L12 HoAl3 / RPBE / RPBE adsorption energy of H -0.26 eV
Zr3Hg (Pm-3n) / RPBE / RPBE adsorption energy of H -0.97 eV
Pd9Te4 (P21/c), (110) surface / RPBE / RPBE adsorption energy of H 0.06 eV / RPBE Ead(OOH) 4.45 eV / E_ads(H) − E_ads(OOH) (RPBE) -4.39 eV
koutekite (Cu5As2), (110)-oriented surface / RPBE / RPBE adsorption energy of H 0.01 eV / RPBE Ead(OH) 0.37 eV / E_ads(H) − E_ads(OH) (RPBE) -0.36 eV
(111)-oriented Ga2 Ti1 Zn1 surface (#123) / RPBE / RPBE adsorption energy of H -0.09 eV / RPBE adsorption energy of S -1.48 eV / DFT-RPBE ΔΔE_ads(H − S) 1.39 eV
Ce7Ti4O6Se12 (Cm), (201) surface / RPBE / RPBE adsorption energy of H 0.03 eV
(0001)-oriented hcp Ti surface, slab: large / RPBE / RPBE adsorption energy of H -0.99 eV / RPBE Ead(CH3) -0.05 eV / E_ads(H) − E_ads(CH3) (RPBE) -0.94 eV
PrNi4B (P6/mmm), (0001) surface / RPBE / RPBE adsorption energy of H -0.73 eV
(100)-oriented Ge2 Ni6 Sc3 surface (#229), slab: large / RPBE / RPBE adsorption energy of H -0.68 eV / RPBE adsorption energy of S -3.93 eV / DFT-RPBE ΔΔE_ads(H − S) 3.26 eV
HfPd6Pb (P4/mmm), (112) surface / RPBE / RPBE adsorption energy of H -0.49 eV / RPBE adsorption energy of S -1.61 eV / DFT-RPBE ΔΔE_ads(H − S) 1.12 eV
(110)-oriented Mg1 Nb3 Ru4 surface (#229), slab: large / RPBE / RPBE adsorption energy of H -0.69 eV / RPBE adsorption energy of N -1.66 eV / DFT-RPBE ΔΔE_ads(H − N) 0.979 eV
(10-10)-oriented Al1 C2 Cr3 surface (#194) / RPBE / RPBE adsorption energy of H -0.33 eV
(112)-oriented D022-TiGa3 surface, slab: large / RPBE / RPBE adsorption energy of H -0.04 eV / RPBE adsorption energy of S -1.48 eV / DFT-RPBE ΔΔE_ads(H − S) 1.44 eV
(111)-oriented Si2 Ta1 Zr3 surface (#42) / RPBE / RPBE adsorption energy of H -0.94 eV / RPBE Ead(OH) -1.748 eV / E_ads(H) − E_ads(OH) (RPBE) 0.81 eV
Hf6 Ni1 Sb2 (#189) / RPBE / RPBE adsorption energy of H -1.108 eV
(100)-oriented Fe2 Pt3 surface (#43) / RPBE / RPBE adsorption energy of H -0.27 eV
PmIr2P2 (P4/nmm) / RPBE (remark: −0.62 eV and −0.45 eV on other faces) / RPBE adsorption energy of H -0.37 eV
(100)-oriented Co6 Fe5 Mn1 surface (#71) / RPBE / RPBE adsorption energy of H -0.537 eV
Nb2 Ni5 (#72) / RPBE / RPBE adsorption energy of H -0.50 eV / RPBE adsorption energy of S -2.26 eV / DFT-RPBE ΔΔE_ads(H − S) 1.76 eV
(001)-oriented Ni1 Sc4 Te1 surface (#11), slab: large / RPBE / RPBE adsorption energy of H -0.95 eV / RPBE adsorption energy of S -3.62 eV / DFT-RPBE ΔΔE_ads(H − S) 2.67 eV
(110)-oriented Mo1 Si4 W1 surface (#123) / RPBE / RPBE adsorption energy of H -0.30 eV / RPBE adsorption energy of S -1.74 eV / DFT-RPBE ΔΔE_ads(H − S) 1.44 eV
N4 O1 Ti8 (#115) / RPBE / RPBE adsorption energy of H -0.73 eV
Ti2NbPd (P4/mmm), (001) surface / RPBE / RPBE adsorption energy of H -0.67 eV / RPBE adsorption energy of S -3.676 eV / DFT-RPBE ΔΔE_ads(H − S) 3.01 eV
antiperovskite Lu3InN (Pm-3m), (100) surface / RPBE / RPBE adsorption energy of H -0.72 eV